Computed values

Zn<sub>3</sub>PbSeSTe<sub>2</sub> in Cm, on the lattice of CdZn3SeSTe2 by LDA → calculated VBM–CBM gap 0.35 eV
HfSi<sub>5</sub>C<sub>3</sub>Ge<sub>3</sub> in Pm by WC → near-Fermi-level density of states (DOS, window half-width ≈ 0.4 eV) 0.298 states/eV per atom
Au<sub>3</sub>Ba<sub>2</sub>Sb<sub>3</sub>O<sub>8</sub> in R32, at 5 GPa by PBE+rVV10L → near-Fermi-level density of states (DOS, window half-width ≈ 0.4 eV) 0.361 states/eV per atom
hexagonal Li3P in P63/mmc by PBEsol → lowest optical phonon frequency at Γ (imaginary shown as negative) 127.4 cm⁻¹
Au3InSb in P2/m by PBEsol → average volume per atom 21.6 Å3/atom
Mo<sub>3</sub>TaC<sub>4</sub> in Pm-3m by SevenNet-0 (machine-learned potential) → formation enthalpy -0.10 eV per atom
TlSe-type thallium indium sulfide by HSE06@PBE → calculated VBM–CBM gap 1.42 eV; vs measured: TlInS2 (C2/c): band gap 2.2 eV (indirect)
Al<sub>2</sub>LuLaO<sub>6</sub> in P4/nbm by MACE-MPA-0 (machine-learned potential) → lowest optical phonon frequency at Γ (imaginary shown as negative) -178.4 cm⁻¹